{"formula": "MgSnSeBr2", "sg": "Cmcm, #63", "xc": "r²SCAN+rVV10", "total magnetic moment per atom [μB per atom]": 0.00}
{"formula": "Li2CoCrO4", "sg": "R-3m", "xc": "r²SCAN+U", "heat of formation [eV atom⁻¹]": -2.02}
{"formula": "orthorhombic Fe2W3O12", "xc": "r²SCAN+U", "total magnetic moment per atom [μB per atom]": 0.00}
{"formula": "cesium silver bismuth chloride double perovskite", "xc": "GW (G0W0 from HSE06)", "calculated bandgap [eV]": 3.77, "lab value": "band gap 2.77 eV (double perovskite)"}
{"formula": "BaLa2S4", "sg": "Pm, #6", "xc": "r²SCAN", "heat of formation [eV atom⁻¹]": -2.43}
{"formula": "K3MgNi2F9", "sg": "P4/mmm, #123", "xc": "r²SCAN+U", "calculated lowest direct bandgap [eV]": 5.22}
{"formula": "barium hexafluorohafnate", "sg": "Fm-3m, #225", "xc": "HSE06", "heat of formation [eV atom⁻¹]": -4.04}
{"formula": "Ni20Be3B6", "sg": "Fm-3m, #225", "xc": "r²SCAN", "heat of formation [eV atom⁻¹]": -0.26}
{"formula": "CoCO2Br2", "sg": "I-42d, #122", "xc": "r²SCAN+rVV10", "total magnetic moment per atom [μB per atom]": 0.00}
{"formula": "TlBiF4", "sg": "I41/amd", "xc": "r²SCAN", "total magnetic moment per atom [μB per atom]": 0.00}
{"formula": "Sm2FeMoO6", "sg": "P21/c, #14", "xc": "r²SCAN+U", "calculated density [g/cm^3]": 7.43, "energy relative to the most stable decomposition products [meV/atom]": 4}
{"formula": "stannite-type Cu2CoSiS4", "xc": "r²SCAN", "largest atomic magnetic moment [μB]": 2.28, "magnetic polarization J [T]": 0.00, "energy of the lowest non-ferromagnetic order relative to the ferromagnetic state [meV per magnetic atom]": -26}
{"formula": "PbCuO(OH)5", "sg": "P1, #1", "xc": "r²SCAN+rVV10", "calculated bandgap [eV]": 1.00}
{"formula": "SrTaBO5", "sg": "C2/c, #15", "xc": "HSE06", "calculated lowest direct bandgap [eV]": 4.75, "calculated density [g/cm^3]": 6.41, "energy relative to the most stable decomposition products [meV/atom]": 145}
{"formula": "KNa2MnF6", "sg": "P-3, #147", "xc": "r²SCAN+U", "remark": "the magnetic order is undecided", "largest atomic magnetic moment [μB]": 4.29, "magnetic polarization J [T]": 0.34, "energy of the lowest non-ferromagnetic order relative to the ferromagnetic state [meV per magnetic atom]": 1}
{"formula": "SmAuBi2", "sg": "P4/nmm, #129", "xc": "r²SCAN+rVV10", "calculated density [g/cm^3]": 12.10, "energy relative to the most stable decomposition products [meV/atom]": 55, "D(EF) [per eV per atom]": 0.35}
{"formula": "KNiAsO4", "sg": "R-3, #148", "xc": "r²SCAN", "heat of formation [eV atom⁻¹]": -1.59}
{"formula": "YNiCuSi2", "sg": "I-4m2", "xc": "r²SCAN", "heat of formation [eV atom⁻¹]": -0.75}
{"formula": "delafossite LuAgO2", "xc": "G0W0 from r²SCAN", "lowest direct Eg^QP (G0W0 from r2SCAN) [eV]": 4.67, "G₀W₀/r²SCAN gap difference Eg(direct) − Eg(fundamental) [eV]": 0.71}
{"formula": "FeMoO(PO4)", "sg": "P4122, #91", "xc": "r²SCAN+U", "volume per atom [Å³ per atom]": 12.1}
{"formula": "NiFeOF3", "sg": "P-421m, #113", "xc": "r²SCAN+U", "calculated density [g/cm^3]": 4.71, "energy relative to the most stable decomposition products [meV/atom]": 47}
{"formula": "KMn3AsS2", "sg": "Immm, #71", "xc": "r²SCAN", "volume per atom [Å³ per atom]": 24.5}
{"formula": "Na3CoO4", "sg": "Pmn21, #31", "xc": "r²SCAN+U", "calculated density [g/cm^3]": 2.75}
{"formula": "CaNi3In2", "sg": "P6/mmm", "xc": "r²SCAN", "total magnetic moment per atom [μB per atom]": 0.00}